Relaxed structures from a DFT study of Si on C's site next to Ti on Si's site in SiC (P63mc)

They can include metastable forms and reference structures, such as a clean host or a free molecule. Learned potentials proposed many of the starting structures, and made any amorphous part.

A periodic cell (C199Si200Ti, charge +1, net moment 1 μB), relaxed in HSE06:
400
Lattice="15.3638 0 0 -7.6819 13.3055 0 0 0 20.1123" pbc="T T T"
Si 0.001 -0.001 -0.002
Si 6.144 -0.001 -0.002
Si -1.537 2.662 -0.001
Si 1.538 2.66 -0.002
Si 4.608 2.66 -0.002
Si 7.683 2.662 -0.001
Si 10.755 2.662 -0.002
Si -3.073 5.322 -0.002
Si 9.219 5.322 -0.002
Si -4.609 7.982 -0.001
Si -6.146 10.646 -0.002
Si -3.073 10.646 -0.002
C 0.002 -0.001 1.889
C 3.073 0 1.89
C 6.143 -0.001 1.889
C 9.219 0.001 1.883
C 12.29 0.001 1.883
C -1.537 2.662 1.885
C 1.538 2.66 1.889
C 4.607 2.66 1.889
C 7.682 2.662 1.885
C 10.755 2.662 1.884
C -3.073 5.322 1.884
C -0.001 5.323 1.883
C 3.073 5.324 1.881
C 6.146 5.323 1.883
C 9.218 5.322 1.884
C -4.609 7.983 1.885
C -1.537 7.983 1.883
C 1.537 7.984 1.883
C 4.609 7.984 1.883
C 7.682 7.983 1.883
C -6.145 10.647 1.889
C -3.073 10.647 1.889
C 0.001 10.644 1.881
C 3.073 10.644 1.883
C 6.144 10.644 1.881
Si -0.003 1.776 2.509
Si 3.073 1.771 2.516
Si 6.148 1.776 2.509
Si 9.219 1.774 2.511
Si 12.29 1.774 2.511
Si -1.537 4.436 2.511
Si 1.537 4.439 2.506
Si 4.609 4.439 2.506
Si 7.682 4.436 2.511
Si 10.755 4.435 2.512
Si -3.072 7.096 2.511
Si 0.001 7.097 2.509
Si 3.073 7.098 2.509
Si 6.144 7.097 2.509
Si 9.218 7.096 2.511
Si -4.609 9.755 2.509
Si -1.533 9.756 2.506
Si 1.537 9.757 2.509
Si 4.608 9.757 2.509
Si 7.678 9.756 2.506
Si -6.143 12.42 2.516
Si -3.076 12.42 2.516
Si 0.003 12.416 2.506
Si 3.073 12.417 2.509
Si 6.142 12.416 2.506
C -0.002 1.775 4.403
C 3.073 1.77 4.428
C 6.147 1.775 4.403
C 9.219 1.774 4.403
C 12.29 1.774 4.403
C -1.536 4.436 4.403
C 1.537 4.442 4.397
C 4.608 4.442 4.397
C 7.682 4.436 4.403
C 10.755 4.435 4.404
C -3.072 7.096 4.403
C 0.002 7.098 4.4
C 3.073 7.098 4.402
C 6.143 7.098 4.4
C 9.217 7.096 4.403
C -4.609 9.755 4.403
C -1.531 9.755 4.397
C 1.538 9.757 4.402
C 4.608 9.757 4.402
C 7.676 9.755 4.397
C -6.142 12.421 4.428
C -3.076 12.421 4.428
C 0.005 12.415 4.397
C 3.073 12.416 4.4
C 6.14 12.415 4.397
Si 3.073 0 5.044
Si 6.161 -0.001 5.009
Si 9.223 -0.001 5.02
Si 12.287 -0.001 5.02
Si 15.348 -0.001 5.009
Si 1.529 2.676 5.009
Si 4.616 2.676 5.009
Si 7.686 2.664 5.023
Si 10.755 2.662 5.024
Si 13.823 2.664 5.023
Si -3.073 5.322 5.024
Si -0.001 5.327 5.02
Si 3.073 5.328 5.021
Si 6.147 5.327 5.02
Si 9.219 5.322 5.024
Si -1.533 7.98 5.02
Si 1.537 7.984 5.023
Si 4.608 7.984 5.023
Si 7.679 7.98 5.02
Si 10.755 7.978 5.023
Si -3.064 10.631 5.009
Si 0.004 10.642 5.021
Si 3.073 10.644 5.023
Si 6.141 10.642 5.021
Si 9.209 10.631 5.009
C 1.527 2.695 6.892
C 4.619 2.695 6.893
C 7.685 2.663 6.911
C 10.755 2.661 6.91
C 13.824 2.663 6.911
C -3.073 5.322 6.91
C -0.001 5.331 6.905
C 3.073 5.327 6.909
C 6.146 5.331 6.905
C 9.218 5.322 6.91
C -1.529 7.978 6.905
C 1.538 7.984 6.909
C 4.607 7.984 6.91
C 7.674 7.978 6.905
C 10.755 7.98 6.911
C -3.049 10.619 6.893
C 0.004 10.642 6.909
C 3.073 10.643 6.91
C 6.142 10.642 6.909
C 9.194 10.619 6.893
C -1.503 13.297 6.893
C 1.545 13.302 6.905
C 4.601 13.302 6.905
C 7.648 13.297 6.893
C 3.073 0 7.044
Si 7.711 0.891 7.541
Si 10.755 0.888 7.538
Si 13.798 0.891 7.541
Si 1.411 0.96 7.502
Si 4.734 0.96 7.502
Si -0.018 3.572 7.541
Si 3.073 3.562 7.54
Si 6.163 3.572 7.541
Si 9.223 3.551 7.541
Si 12.287 3.551 7.541
Si -1.537 6.209 7.538
Si 1.535 6.214 7.54
Si 4.61 6.214 7.54
Si 7.682 6.209 7.538
Si 10.755 6.204 7.541
Si -3.061 8.843 7.541
Si 9.206 8.843 7.541
Si 0.003 8.867 7.54
Si 3.073 8.871 7.541
Si 6.142 8.867 7.54
Si -4.609 11.387 7.502
Si -1.524 11.525 7.54
Si 1.541 11.53 7.54
Si 4.604 11.53 7.54
Si 7.67 11.525 7.54
Ti 3.072 0 9.206
C 7.719 0.889 9.429
C 10.755 0.891 9.427
C 13.79 0.889 9.429
C 1.377 0.979 9.404
C 4.768 0.979 9.404
C -0.02 3.58 9.429
C 3.073 3.553 9.432
C 6.165 3.58 9.429
C 9.222 3.551 9.431
C 12.287 3.551 9.431
C -1.539 6.208 9.427
C 1.535 6.213 9.432
C 4.61 6.213 9.432
C 7.685 6.208 9.427
C 10.755 6.204 9.431
C -3.055 8.837 9.429
C 9.201 8.837 9.429
C 0.003 8.868 9.432
C 3.073 8.87 9.433
C 6.143 8.868 9.432
C -4.609 11.347 9.404
C -1.533 11.529 9.433
C 1.54 11.531 9.432
C 4.605 11.531 9.432
C 7.678 11.529 9.432
Si 9.238 -0.001 10.057
Si 12.271 -0.001 10.057
Si 1.51 2.713 10.063
Si 4.635 2.713 10.063
Si 7.691 2.667 10.054
Si 10.755 2.663 10.054
Si 13.818 2.667 10.054
Si -0.009 5.34 10.057
Si 3.073 5.335 10.057
Si 6.154 5.34 10.057
Si 9.219 5.322 10.054
Si 12.29 5.322 10.054
Si -1.526 7.967 10.057
Si 1.539 7.985 10.057
Si 4.606 7.985 10.057
Si 7.671 7.967 10.057
Si 10.755 7.973 10.054
Si -3.041 10.596 10.063
Si 0.011 10.638 10.057
Si 3.073 10.642 10.057
Si 6.135 10.638 10.057
Si 9.186 10.596 10.063
Si -1.479 13.303 10.063
Si 7.624 13.303 10.063
Si 3.073 0 11.695
C 6.234 0.003 11.942
C 9.244 0.001 11.941
C 12.265 0.001 11.941
C 15.275 0.003 11.942
C 1.49 2.737 11.942
C 4.656 2.737 11.942
C 7.689 2.666 11.94
C 10.755 2.664 11.94
C 13.82 2.666 11.94
C -0.014 5.344 11.941
C 3.073 5.334 11.944
C 6.159 5.344 11.941
C 9.22 5.321 11.94
C 12.289 5.321 11.94
C -1.525 7.961 11.941
C 1.537 7.984 11.943
C 4.608 7.984 11.943
C 7.67 7.961 11.941
C 10.755 7.975 11.94
C -3.031 10.566 11.942
C 0.01 10.639 11.944
C 3.073 10.643 11.943
C 6.135 10.639 11.944
C 9.176 10.566 11.942
Si -0.014 1.782 12.577
Si 6.16 1.782 12.577
Si 9.224 1.775 12.571
Si 12.285 1.775 12.571
Si 3.073 2 12.595
Si -1.541 4.44 12.571
Si 7.686 4.44 12.571
Si 10.755 4.435 12.57
Si 1.512 4.483 12.576
Si 4.633 4.483 12.576
Si -3.071 7.09 12.571
Si 0.002 7.098 12.576
Si 3.073 7.104 12.573
Si 6.143 7.098 12.576
Si 9.216 7.09 12.571
Si -4.609 9.741 12.577
Si -1.507 9.713 12.576
Si 7.653 9.713 12.576
Si 1.543 9.754 12.574
Si 4.602 9.754 12.573
Si -6.341 12.306 12.595
Si -2.877 12.306 12.595
Si 0.053 12.416 12.576
Si 3.073 12.416 12.576
Si 6.092 12.416 12.576
C 0 1.774 14.466
C 3.073 1.8 14.473
C 6.146 1.774 14.466
C 9.219 1.774 14.463
C 12.29 1.774 14.463
C -1.537 4.436 14.463
C 1.533 4.446 14.466
C 4.612 4.446 14.466
C 7.682 4.436 14.463
C 10.755 4.435 14.462
C -3.072 7.096 14.463
C 0.001 7.097 14.467
C 3.073 7.099 14.464
C 6.144 7.097 14.467
C 9.217 7.096 14.463
C -1.529 9.75 14.466
C 7.674 9.75 14.466
C -4.609 9.757 14.466
C 1.539 9.756 14.464
C 4.607 9.756 14.464
C -6.168 12.406 14.473
C -3.05 12.405 14.473
C 0.011 12.416 14.466
C 3.073 12.417 14.467
C 6.135 12.416 14.466
Si 3.073 0 15.047
Si 6.16 0.001 15.093
Si 9.223 0.001 15.09
Si 12.286 0.001 15.09
Si 15.349 0.001 15.093
Si 1.528 2.674 15.093
Si 4.617 2.674 15.093
Si 7.685 2.663 15.086
Si 10.755 2.662 15.085
Si 13.824 2.663 15.086
Si -3.074 5.322 15.085
Si -0.004 5.326 15.09
Si 3.073 5.328 15.088
Si 6.149 5.326 15.09
Si 9.219 5.322 15.085
Si -1.535 7.979 15.09
Si 1.537 7.984 15.088
Si 4.608 7.984 15.088
Si 7.68 7.979 15.09
Si 10.755 7.98 15.086
Si -3.066 10.631 15.093
Si 0.005 10.642 15.088
Si 3.073 10.644 15.088
Si 6.14 10.642 15.088
Si 9.212 10.631 15.093
C 3.073 0 16.947
C 6.149 0.001 16.974
C 9.219 0.001 16.974
C 12.29 0.001 16.974
C 15.361 0.001 16.974
C -1.537 2.662 16.972
C 1.534 2.664 16.974
C 4.611 2.664 16.974
C 7.683 2.662 16.972
C 10.755 2.662 16.97
C -3.073 5.322 16.97
C -0.002 5.323 16.974
C 3.073 5.323 16.972
C 6.147 5.323 16.974
C 9.219 5.322 16.97
C -4.609 7.983 16.972
C -1.537 7.982 16.974
C 1.536 7.984 16.972
C 4.609 7.984 16.972
C 7.682 7.982 16.974
C -3.072 10.642 16.974
C 0.001 10.644 16.972
C 3.073 10.644 16.972
C 6.145 10.644 16.972
C 9.217 10.642 16.974
Si 1.538 0.886 17.593
Si 4.608 0.886 17.593
Si 7.684 0.889 17.602
Si 10.755 0.889 17.601
Si 13.825 0.889 17.602
Si -0.002 3.549 17.602
Si 6.148 3.549 17.602
Si 9.219 3.549 17.599
Si 12.29 3.549 17.599
Si 3.073 3.55 17.6
Si -1.538 6.209 17.601
Si 1.536 6.21 17.6
Si 4.61 6.21 17.6
Si 7.683 6.209 17.601
Si 10.755 6.208 17.599
Si -3.073 8.868 17.602
Si 0 8.87 17.6
Si 3.073 8.871 17.6
Si 6.145 8.87 17.6
Si 9.218 8.868 17.602
Si -4.609 11.533 17.593
Si -1.535 11.531 17.6
Si 1.537 11.532 17.6
Si 4.608 11.532 17.6
Si 7.68 11.531 17.6
C 1.538 0.886 19.488
C 4.607 0.886 19.488
C 7.681 0.887 19.493
C 10.755 0.888 19.491
C 13.828 0.887 19.493
C 0 3.548 19.493
C 3.073 3.549 19.492
C 6.145 3.548 19.493
C 9.218 3.548 19.49
C 12.291 3.548 19.49
C -1.537 6.209 19.491
C 1.536 6.21 19.49
C 4.61 6.21 19.49
C 7.683 6.209 19.491
C 10.755 6.209 19.49
C -3.073 8.871 19.493
C 0 8.87 19.49
C 3.073 8.871 19.49
C 6.146 8.87 19.49
C 9.219 8.871 19.493
C -4.609 11.534 19.488
C -1.536 11.531 19.492
C 1.537 11.532 19.49
C 4.609 11.532 19.49
C 7.682 11.531 19.492
Si 3.073 0 20.11
Si 9.219 0 20.11
Si 12.29 0 20.11
Si -0.001 5.323 20.11
Si 3.073 5.324 20.108
Si 6.146 5.323 20.11
Si -1.536 7.983 20.11
Si 1.537 7.984 20.109
Si 4.609 7.984 20.109
Si 7.682 7.983 20.11
Si 0.001 10.644 20.108
Si 3.073 10.644 20.109
Si 6.144 10.644 20.108

A periodic cell (C199Si200Ti), relaxed in HSE06:
400
Lattice="15.3638 0 0 -7.6819 13.3055 0 0 0 20.1123" pbc="T T T"
Si 6.146 0.001 -0.002
Si 9.218 0.001 -0.002
Si 4.61 2.661 -0.002
Si 10.754 2.661 -0.002
Si -3.071 5.323 0
Si 0 5.323 -0.001
Si 3.071 5.323 0
Si 6.146 5.322 -0.002
Si 9.218 5.322 -0.002
Si -1.536 7.983 -0.001
Si 1.536 7.983 -0.001
Si 0 10.643 0
C 0 0 1.882
C 3.071 -0.001 1.88
C 6.145 0.002 1.887
C 9.218 0.002 1.887
C 12.293 -0.001 1.88
C -1.535 2.662 1.882
C 1.535 2.662 1.882
C 4.61 2.661 1.887
C 7.682 2.661 1.887
C 10.754 2.661 1.887
C -3.072 5.323 1.885
C 0 5.323 1.885
C 3.071 5.323 1.885
C 6.147 5.322 1.887
C 9.217 5.322 1.887
C -4.608 7.984 1.882
C -1.536 7.983 1.885
C 1.536 7.983 1.885
C 4.608 7.984 1.882
C 7.682 7.986 1.88
C -6.146 10.645 1.882
C -3.073 10.643 1.882
C 0 10.643 1.885
C 3.073 10.643 1.882
C 6.146 10.645 1.882
Si 0 1.773 2.51
Si 3.069 1.772 2.506
Si 6.148 1.776 2.516
Si 9.216 1.776 2.516
Si 12.294 1.772 2.506
Si -1.536 4.435 2.512
Si 1.536 4.435 2.512
Si 4.607 4.437 2.509
Si 7.682 4.432 2.516
Si 10.757 4.437 2.509
Si -3.073 7.097 2.512
Si 0 7.096 2.513
Si 3.072 7.097 2.512
Si 6.146 7.1 2.506
Si 9.218 7.1 2.506
Si -4.61 9.758 2.51
Si -1.537 9.757 2.512
Si 1.537 9.757 2.512
Si 4.61 9.758 2.51
Si 7.682 9.759 2.51
Si -6.147 12.418 2.51
Si -3.076 12.417 2.506
Si 0 12.416 2.509
Si 3.076 12.417 2.506
Si 6.146 12.418 2.51
C 0 1.772 4.4
C 3.066 1.77 4.394
C 6.148 1.776 4.417
C 9.216 1.776 4.417
C 12.298 1.77 4.394
C -1.536 4.435 4.404
C 1.536 4.435 4.404
C 4.607 4.436 4.4
C 7.682 4.432 4.417
C 10.757 4.436 4.4
C -3.073 7.097 4.404
C 0 7.096 4.404
C 3.073 7.097 4.404
C 6.146 7.104 4.394
C 9.218 7.104 4.394
C -4.611 9.759 4.4
C -1.537 9.757 4.404
C 1.537 9.757 4.404
C 4.611 9.759 4.4
C 7.682 9.76 4.402
C -6.147 12.418 4.402
C -3.08 12.415 4.394
C 0 12.416 4.4
C 3.08 12.415 4.394
C 6.147 12.418 4.402
Si 0 -0.001 5.024
Si -1.533 2.66 5.022
Si 1.533 2.66 5.022
Si 4.595 2.658 5.008
Si 10.768 2.658 5.008
Si -3.071 5.324 5.025
Si 0 5.323 5.026
Si 3.071 5.324 5.025
Si 6.141 5.336 5.008
Si 9.222 5.336 5.008
Si -4.609 7.987 5.022
Si -1.536 7.983 5.026
Si 1.536 7.983 5.026
Si 4.609 7.987 5.022
Si 7.682 7.988 5.022
Si -6.146 10.645 5.024
Si -3.076 10.643 5.022
Si 0 10.642 5.025
Si 3.076 10.643 5.022
Si 6.146 10.645 5.024
Si -4.613 13.303 5.022
Si -1.546 13.295 5.008
Si 1.546 13.295 5.008
Si 4.613 13.303 5.022
Si 7.682 2.661 5.05
C -1.529 2.658 6.906
C 1.529 2.658 6.906
C 4.577 2.652 6.884
C 10.787 2.652 6.884
C -3.071 5.324 6.912
C 0 5.322 6.911
C 3.071 5.324 6.912
C 6.138 5.355 6.884
C 9.226 5.355 6.884
C -4.608 7.991 6.906
C -1.537 7.984 6.911
C 1.536 7.984 6.911
C 4.608 7.991 6.906
C 7.682 7.988 6.909
C -6.147 10.645 6.91
C -3.079 10.64 6.906
C 0 10.642 6.912
C 3.079 10.64 6.906
C 6.147 10.645 6.91
C -7.682 13.304 6.91
C -4.613 13.304 6.909
C -1.561 13.283 6.884
C 1.561 13.283 6.884
C 4.613 13.304 6.909
C 7.682 2.661 7.005
Si 7.682 0.764 7.497
Si 1.533 0.886 7.541
Si 4.602 0.883 7.537
Si 10.762 0.883 7.537
Si 13.831 0.886 7.541
Si 0 3.548 7.539
Si 3.051 3.549 7.543
Si 12.312 3.549 7.543
Si 6.039 3.61 7.497
Si 9.325 3.61 7.497
Si -1.534 6.211 7.542
Si 1.534 6.211 7.542
Si 4.598 6.228 7.543
Si 7.682 6.218 7.537
Si 10.766 6.228 7.543
Si -3.073 8.871 7.539
Si 0 8.868 7.542
Si 3.073 8.871 7.539
Si 6.145 8.874 7.541
Si 9.219 8.874 7.541
Si -4.612 11.529 7.541
Si -1.547 11.513 7.543
Si 1.547 11.513 7.543
Si 4.612 11.529 7.541
Si 7.682 11.532 7.541
Ti 7.682 2.661 9.32
C 7.682 0.677 9.361
C 1.533 0.886 9.433
C 4.608 0.887 9.431
C 10.756 0.887 9.431
C 13.831 0.886 9.433
C 3.034 3.548 9.431
C 12.33 3.548 9.431
C 0 3.551 9.428
C 5.963 3.654 9.361
C 9.4 3.653 9.361
C -1.533 6.212 9.432
C 1.533 6.212 9.432
C 4.59 6.243 9.431
C 7.682 6.211 9.431
C 10.773 6.243 9.431
C -3.071 8.869 9.428
C 0 8.866 9.432
C 3.071 8.869 9.428
C 6.145 8.874 9.433
C 9.219 8.874 9.433
C -4.612 11.529 9.433
C -1.556 11.499 9.431
C 1.556 11.499 9.431
C 4.612 11.529 9.433
C 7.682 11.532 9.433
Si -1.519 2.661 10.057
Si 1.519 2.661 10.057
Si 4.566 2.666 10.059
Si 10.798 2.666 10.059
Si -3.067 5.326 10.053
Si 0 5.323 10.054
Si 3.067 5.326 10.053
Si 6.12 5.358 10.059
Si 9.243 5.358 10.059
Si -4.601 7.999 10.057
Si -1.536 7.983 10.054
Si 1.536 7.983 10.054
Si 4.601 7.999 10.057
Si 7.682 7.989 10.056
Si -6.148 10.646 10.056
Si -3.082 10.63 10.057
Si 0 10.638 10.053
Si 3.082 10.63 10.057
Si 6.147 10.646 10.056
Si -7.682 13.303 10.056
Si -4.614 13.303 10.056
Si -1.554 13.266 10.059
Si 1.554 13.266 10.059
Si 4.614 13.303 10.056
Si 7.682 2.661 11.672
C 0 -0.001 11.943
C -1.512 2.661 11.942
C 1.512 2.661 11.942
C 4.529 2.664 11.945
C 10.835 2.664 11.945
C -3.067 5.326 11.941
C 0 5.324 11.94
C 3.066 5.326 11.941
C 6.103 5.391 11.945
C 9.261 5.391 11.945
C -4.597 8.004 11.942
C -1.535 7.983 11.94
C 1.535 7.983 11.94
C 4.597 8.004 11.942
C 7.682 7.994 11.944
C -6.147 10.645 11.943
C -3.085 10.624 11.942
C 0 10.637 11.941
C 3.085 10.624 11.942
C 6.147 10.645 11.943
C -1.574 13.235 11.945
C 1.574 13.235 11.945
C -4.618 13.301 11.944
C 4.618 13.301 11.944
Si 5.98 1.679 12.611
Si 9.384 1.679 12.611
Si 0 1.773 12.575
Si 3.029 1.774 12.573
Si 12.335 1.774 12.573
Si -1.532 4.436 12.569
Si 1.532 4.436 12.569
Si 4.601 4.44 12.576
Si 10.763 4.44 12.576
Si 7.682 4.627 12.611
Si -3.07 7.1 12.569
Si 0 7.096 12.568
Si 3.07 7.1 12.569
Si 6.124 7.134 12.573
Si 9.24 7.134 12.573
Si -4.611 9.758 12.575
Si -1.538 9.754 12.569
Si 1.538 9.754 12.569
Si 4.611 9.758 12.575
Si 7.682 9.763 12.572
Si -6.15 12.416 12.572
Si -3.095 12.381 12.573
Si 0 12.409 12.576
Si 3.095 12.381 12.573
Si 6.15 12.416 12.572
C 0 1.773 14.467
C 3.062 1.772 14.467
C 6.116 1.757 14.491
C 9.247 1.757 14.491
C 12.302 1.772 14.467
C -1.536 4.435 14.463
C 1.536 4.435 14.463
C 4.61 4.435 14.469
C 10.754 4.435 14.469
C 7.682 4.469 14.491
C -3.073 7.097 14.463
C 0 7.096 14.461
C 3.073 7.097 14.463
C 6.142 7.107 14.467
C 9.222 7.107 14.467
C -4.61 9.758 14.467
C -1.537 9.757 14.463
C 1.537 9.757 14.463
C 4.61 9.758 14.467
C 7.682 9.76 14.464
C -6.148 12.417 14.464
C -3.08 12.411 14.467
C 0 12.42 14.469
C 3.08 12.411 14.467
C 6.148 12.417 14.464
Si 7.682 2.661 15.048
Si 0 -0.001 15.086
Si -1.533 2.662 15.088
Si 1.532 2.662 15.088
Si 4.596 2.66 15.097
Si 10.768 2.66 15.097
Si -3.072 5.323 15.085
Si 0 5.323 15.083
Si 3.072 5.323 15.085
Si 6.14 5.334 15.097
Si 9.224 5.334 15.097
Si -4.607 7.987 15.088
Si -1.536 7.983 15.083
Si 1.536 7.983 15.083
Si 4.607 7.987 15.088
Si 7.682 7.988 15.086
Si -6.146 10.645 15.086
Si -3.074 10.641 15.088
Si 0 10.644 15.085
Si 3.074 10.641 15.088
Si 6.146 10.645 15.086
Si -4.613 13.304 15.086
Si -1.544 13.295 15.097
Si 1.544 13.295 15.097
Si 4.613 13.304 15.086
C 0 0 16.971
C 3.072 0 16.972
C 12.292 0 16.972
C -1.535 2.663 16.974
C 1.535 2.663 16.974
C 4.603 2.663 16.98
C 7.682 2.661 16.953
C 10.76 2.663 16.98
C -3.071 5.323 16.972
C 0 5.323 16.97
C 3.071 5.323 16.972
C 6.141 5.326 16.98
C 9.223 5.326 16.98
C -4.607 7.984 16.974
C -1.536 7.983 16.97
C 1.536 7.983 16.97
C 4.607 7.984 16.974
C 7.682 7.984 16.972
C -6.146 10.645 16.971
C -3.072 10.643 16.974
C 0 10.643 16.972
C 3.072 10.643 16.974
C 6.146 10.645 16.971
C -1.538 13.3 16.98
C 1.538 13.3 16.98
Si 1.536 0.888 17.599
Si 4.608 0.887 17.601
Si 7.682 0.889 17.594
Si 10.756 0.887 17.601
Si 13.828 0.888 17.599
Si 0 3.55 17.6
Si 6.147 3.547 17.594
Si 9.217 3.547 17.594
Si 3.07 3.55 17.604
Si 12.293 3.55 17.604
Si -1.536 6.21 17.598
Si 1.535 6.21 17.598
Si 4.606 6.21 17.604
Si 7.682 6.211 17.601
Si 10.758 6.21 17.604
Si -3.072 8.87 17.6
Si 0 8.87 17.598
Si 3.071 8.87 17.6
Si 6.145 8.871 17.599
Si 9.219 8.871 17.599
Si -4.609 11.531 17.599
Si -1.536 11.529 17.604
Si 1.536 11.529 17.604
Si 4.609 11.531 17.599
Si 7.682 11.532 17.599
C 1.536 0.888 19.49
C 4.608 0.887 19.492
C 7.682 0.889 19.489
C 10.755 0.887 19.492
C 13.828 0.888 19.49
C 0 3.55 19.491
C 3.072 3.549 19.494
C 6.147 3.548 19.489
C 9.217 3.548 19.489
C 12.292 3.549 19.494
C -1.536 6.21 19.491
C 1.536 6.21 19.491
C 4.608 6.21 19.494
C 7.682 6.21 19.492
C 10.756 6.21 19.494
C -3.072 8.87 19.491
C 0 8.87 19.491
C 3.072 8.87 19.491
C 6.145 8.871 19.49
C 9.219 8.871 19.49
C -4.609 11.531 19.49
C -1.536 11.531 19.494
C 1.536 11.531 19.494
C 4.609 11.531 19.49
C 7.682 11.532 19.49
Si 0 0 20.109
Si 3.071 0 20.108
Si 12.292 0 20.108
Si -1.535 2.662 20.11
Si 1.535 2.662 20.11
Si 7.682 2.661 20.11
Si -4.608 7.984 20.11
Si 4.608 7.984 20.11
Si 7.682 7.985 20.108
Si -6.146 10.645 20.109
Si -3.073 10.643 20.11
Si 3.073 10.643 20.11
Si 6.146 10.645 20.109
